rhombohedral ordered SrS₀.₅Se₀.₅ (R3̄m, rhombohedral) / GGA-PBEsol / E_f -2.14 eV per atom
La2Ag3Zn (Cm) / r2SCAN+SOC / E_f -0.33 eV per atom
monoclinic La₃NOS₂ (C2/m, monoclinic) / r2SCAN+D3(BJ)-ATM (remark: doubtful: it includes the strain energy of another functional's geometry) / E_f -2.71 eV per atom
tetragonal ordered TiPdAuIn₀.₅Al₀.₅ (P4̄m2, tetragonal) / GGA-PBEsol / E_f -0.56 eV per atom
rhombohedral TlAlPAs (R3m, rhombohedral) / MS2 (remark: doubtful: it includes the strain energy of another functional's geometry) / E_f -0.21 eV per atom
orthorhombic ordered Ga₀.₅Al₀.₅As (Pmc2₁, orthorhombic) / SCAN (remark: doubtful: it includes the strain energy of another functional's geometry) / E_f -0.48 eV per atom
tetragonal PdIn₂ (I4/mcm, tetragonal) / r²SCAN / E_f -0.44 eV per atom
orthorhombic ordered PbSe₀.₆Te₀.₄ (Immm, orthorhombic) / SCAN+rVV10 / E_f -0.47 eV per atom
cubic Ti₂MnRu (Fm3̄m, cubic) / revTPSS / E_f -0.51 eV per atom
tetragonal MgIrNi₂C (P4/mmm, tetragonal) / AM05 / E_f -0.14 eV per atom
monoclinic Cd₂ZnSe₃ (Cc, monoclinic) / MACE-MPA-0 (machine-learned potential) / E_f -0.66 eV per atom
monoclinic ordered CuBS₁.₅Se₀.₅ (C2, monoclinic) / GGA-PBEsol / E_f -0.35 eV per atom